First-principles data

r2SCAN meta-GGA gives Ga at the Si position (Ga_Si) (site 1 of 2) in Ta2MoSi2C5 [P3m1] (1/8 substitution) an average DOS within approximately ±0.4 eV of the Fermi level of 0.388 states/eV per atom.